Computed values

formula & space group & expt. & method & bulk modulus [GPa] \\
\hline
HfTiNbN3 & I4mm, tetragonal & - & PET-OMat-S (machine-learned potential) & 260 \\
MgCdAlIn3S8 & R3m, rhombohedral & - & PET-OMAD-S (machine-learned potential) & 72 \\
beta-Sn3N4 & P63/m & Sn3N4 (γ, spinel, Fd-3m): bulk modulus 149 GPa (equation of state) & PET-OMat-S+D3(BJ) (machine-learned potential) & 113 \\
Lu4ScGaAl2O12 & R3, rhombohedral & - & MACE-MPA-0 (machine-learned potential) & 179 \\
ScInN2 & P3m1, trigonal & - & PBE & 130 \\
rock-salt HfN & Fm-3m & bulk modulus 260 GPa & PBEsol & 294 \\
YScInN3 & Imm2, orthorhombic & - & PBE & 167 \\
Zr2RuPtNi2Si4 & C222, orthorhombic & - & MACE-MPA-0 (machine-learned potential) & 184 \\